Calculated properties

- Ti on W's site beside a vacancy of S in free-standing monolayer 2H-WS2: dielectric-dependent range-separated hybrid r2SCAN most stable charge with Fermi level in mid gap -1 e, highest stable charge 1 e, lowest stable charge -2 e